Compound & System & Functional & Remark & Quadrupole coupling C_Q of ¹⁷O [MHz] \\
\hline
amorphous In-Ga-O with In:Ga = 1:2 & O atom (bonded to 2 In and 1 Ga; 2.47 Å from the defect) at an O vacancy holding one H (charge +1; as H on metal; the missing O was bonded to 1 In and 2 Ga; nearest metals Ga at 1.8 Å, Ga at 1.9 Å, In at 2.1 Å, Ga at 3.0 Å and Ga at 3.3 Å) & LAK on r2SCAN geometries & such values missed their lab check; a learned potential made the glass & 5.74 \\